* the reaction HCHO* → HCO* + H* on Si-terminated MnP-type RhSi(011) (axes b < a < c): harmonic transition-state theory on rev-vdW-DF2 (remark: this method missed its lab check on barriers) log10 of the forward rate constant in s⁻¹ (200 °C) 4.1, log10 of the forward rate constant in s⁻¹ (300 °C) 5.6, log10 of the forward rate constant in s⁻¹ (400 °C) 6.7, log10 of the backward rate constant in s⁻¹ (300 °C, per site at unit coverages) 8.4, log10 of the reaction probability per collision from the gas (300 °C) 0.0
* gas-phase dissociative ionization e⁻ + Ta(allyl)Cl4 → TaCl4 + allyl⁺ + 2 e⁻: B2GP-PLYP-D3(BJ)//ωB97X-D3(BJ) (remark: not checked against measurements) thermochemical threshold energy at 0 K 10.05 eV
* gas-phase dissociation TiCp(OH) → Ti(OH) + Cp: r2SCAN-D4//ωB97X-D3(BJ) (remark: not checked against measurements; a ground state's spin is unsure) bond dissociation energy at 0 K 4.39 eV
* a-Si3N4 surface bearing 4.3 NH2 groups and 4.3 NH groups per nm², reaction [C2H3O2]* + Mo(cht)(CO)3 → [C2H3O2]Mo(cht)(CO)2* + CO (Mo(cht)(CO)3 = tricarbonyl(cycloheptatriene)molybdenum) at a full inhibitor layer of acetic acid (bound by AcOH + NH2* → C2H3O2* + NH3; 4.3 per nm²), less one molecule per cell,, 1.16 nm² cell, gas at 10 Pa: transition-state theory on r2SCAN+rVV10 (remark: not checked against measurements; an unconfirmed saddle; its edge-sharing tetrahedra may be unusually reactive; one patch of a glass that a learned potential made; the separated products may be too high; the slab has a lower form; with estimated vibrations) log10 of the net rate per site in s⁻¹, ignoring competing reactions (150 °C) -10.9, log10 of the net rate per site in s⁻¹, ignoring competing reactions (250 °C) -9.0, log10 of the net rate per site in s⁻¹, ignoring competing reactions (350 °C) -7.8